First-principles data

1. Pt2NiGe3 (R3m): PET-OMat-S (machine-learned potential) (remark: without LO-TO splitting) top zone-centre optical mode 230 cm⁻¹
2. Ti2Fe (I4/mmm, No. 139): EAM (force field) (remark: doubtful: it relaxed to a cell whose proportions differ from the given one's by over 8%; without LO-TO splitting) top zone-centre optical mode 297 cm⁻¹
3. SrAgSn (P-62m, No. 189): PET-MAD-S 1.6 (machine-learned potential) (remark: without LO-TO splitting) top zone-centre optical mode 136 cm⁻¹
4. RuCu4Au4 (I4/mmm, No. 139): PBEsol (remark: without LO-TO splitting) top zone-centre optical mode 211 cm⁻¹
5. Pb2NbIrO6 (Fm-3m, No. 225): PBEsol (remark: without LO-TO splitting) top zone-centre optical mode 805 cm⁻¹
6. SrNdPd2As2 (Imm2, No. 44): MACE-MPA-0 (machine-learned potential) (remark: without LO-TO splitting) top zone-centre optical mode 191 cm⁻¹
7. IrNiP (P4/nmm, No. 129): MACE-MPA-0 (machine-learned potential) (remark: without LO-TO splitting) top zone-centre optical mode 424 cm⁻¹
8. IrMo7 (Fm-3m, No. 225): SevenNet-0 (machine-learned potential) (remark: without LO-TO splitting) top zone-centre optical mode 139 cm⁻¹
9. Pb2HFBr2 (P-4m2, No. 115): PET-MAD-S 1.6 (machine-learned potential) (remark: doubtful: it relaxed to a cell whose proportions differ from the given one's by over 8%; without LO-TO splitting) top zone-centre optical mode 627 cm⁻¹
10. Ti4CuNi (P4/mmm, No. 123): MACE-MPA-0 (machine-learned potential) (remark: without LO-TO splitting) top zone-centre optical mode 297 cm⁻¹
11. RuPtCuAl6 (P4mm, No. 99): MACE-MPA-0 (machine-learned potential) (remark: without LO-TO splitting) top zone-centre optical mode 340 cm⁻¹
12. TaMo2O8 (C2/m): MACE-MPA-0 (machine-learned potential) (remark: without LO-TO splitting) top zone-centre optical mode 869 cm⁻¹